{"compound": "fluorinated monoclinic HfO2(001), with 7.6 bridging F per nm²", "system": "surface O atom (bonded to 2 Hf, and to Si of the adsorbate; 0.4 Å below the adsorbate-free surface's top heavy atom) beside intact adsorbed SiF4, coverage 0.95 per nm²", "method": "r2SCAN on r2SCAN+rVV10 geometries", "remark": "one of several forms of this termination; the surface is metastable, as it has a lower form; at best metastable, as a reacted form is lower", "atoms-in-molecules (AIM) charge on O in the ground state [e]": -1.43, "final-state Bader charge of O, including the core-hole charge [e]": -0.84}
{"compound": "monoclinic ZrO2", "system": "defect pair of an O-site vacancy and substitutional Cl on the O site, charge state +1, at the O site coordinated by 3 Zr at 2.05–2.16 Å", "method": "r2SCAN", "q_Bader(O) for one atom 3.0 Å from the defect center [e]": -1.30, "q_Bader(O) for one atom 3.2 Å from the defect center [e]": -1.29, "q_Bader(O) for one atom 3.3 Å from the defect center [e]": -1.38, "q_Bader(O) for one atom 3.6 Å from the defect center [e]": -1.31, "q_Bader(O) for one atom 3.7 Å from the defect center [e]": -1.31, "q_Bader(Zr) for one atom 3.7 Å from the defect center [e]": 2.25}